{"compound": "tetragonal tungsten monoboride", "system": "(111) surface orientation, in-plane transport direction orthogonal to [1-10], no grain boundaries, purely diffuse surface scattering", "method": "r2SCAN + a Boltzmann size-effect model", "remark": "not checked against measurements; its bulk resistivity comes from a calculation that missed its lab check", "electrical resistivity at T = 295 K for a square cross-section interconnect line with 5 nm width [μΩ cm]": 48.3, "electrical resistivity at T = 295 K for a square cross-section interconnect line with 10 nm width [μΩ cm]": 33.0, "electrical resistivity at T = 295 K for a square cross-section interconnect line with 20 nm width [μΩ cm]": 25.4}
{"compound": "Au2Ca", "space_group": "No. 74", "system": "(100) surface orientation, in-plane transport direction orthogonal to [010], no grain boundaries, purely diffuse surface scattering", "method": "r2SCAN + a Boltzmann size-effect model", "remark": "not checked against measurements; its bulk resistivity comes from a calculation that missed its lab check", "electrical resistivity at T = 295 K for a square cross-section interconnect line with 5 nm width [μΩ cm]": 41.2, "electrical resistivity at T = 295 K for a square cross-section interconnect line with 10 nm width [μΩ cm]": 26.7, "electrical resistivity at T = 295 K for a square cross-section interconnect line with 20 nm width [μΩ cm]": 19.2}
{"compound": "monoclinic cobalt monogermanide", "system": "(111) surface orientation, in-plane transport direction orthogonal to [1-10], no grain boundaries, purely diffuse surface scattering", "method": "r2SCAN + a Boltzmann size-effect model", "remark": "not checked against measurements; its bulk resistivity comes from a calculation that missed its lab check", "electrical resistivity at T = 295 K for a square cross-section interconnect line with 5 nm width [μΩ cm]": 59.0, "electrical resistivity at T = 295 K for a square cross-section interconnect line with 10 nm width [μΩ cm]": 42.4, "electrical resistivity at T = 295 K for a square cross-section interconnect line with 20 nm width [μΩ cm]": 34.1}
{"compound": "RuTiP", "space_group": "No. 189", "system": "(11-20) surface orientation, in-plane transport direction orthogonal to [0001], no grain boundaries, purely diffuse surface scattering", "method": "RPBE + a Boltzmann size-effect model", "remark": "not checked against measurements; its bulk resistivity comes from a calculation that missed its lab check; the phonons aren't converged; the lattice has imaginary phonons at 295 K in one or more functionals; the mean free path is too short for Boltzmann transport to be reliable", "electrical resistivity at T = 295 K for a square cross-section interconnect line with 5 nm width [μΩ cm]": 863, "electrical resistivity at T = 295 K for a square cross-section interconnect line with 10 nm width [μΩ cm]": 831, "electrical resistivity at T = 295 K for a square cross-section interconnect line with 20 nm width [μΩ cm]": 815}
{"compound": "In4NiCa", "space_group": "No. 63", "system": "grain-boundary-free, perfectly rough surfaces (p = 0), orientationally averaged", "method": "PBEsol + a Boltzmann size-effect model", "remark": "not checked against measurements; its bulk resistivity comes from a calculation that missed its lab check", "electrical resistivity at T = 295 K for a square cross-section interconnect line with 5 nm width [μΩ cm]": 47.5, "electrical resistivity at T = 295 K for a square cross-section interconnect line with 10 nm width [μΩ cm]": 30.7, "electrical resistivity at T = 295 K for a square cross-section interconnect line with 20 nm width [μΩ cm]": 22.2, "electrical resistivity at T = 295 K for a square cross-section interconnect line with 50 nm width [μΩ cm]": 17.2}
{"compound": "Sn4Ni3", "space_group": "No. 12", "system": "(011) surface orientation, in-plane transport direction orthogonal to [01-1], no grain boundaries, purely diffuse surface scattering", "method": "r2SCAN + a Boltzmann size-effect model", "remark": "not checked against measurements; its bulk resistivity comes from a calculation that missed its lab check", "electrical resistivity at T = 295 K for a square cross-section interconnect line with 5 nm width [μΩ cm]": 80.8, "electrical resistivity at T = 295 K for a square cross-section interconnect line with 10 nm width [μΩ cm]": 50.9, "electrical resistivity at T = 295 K for a square cross-section interconnect line with 20 nm width [μΩ cm]": 35.8}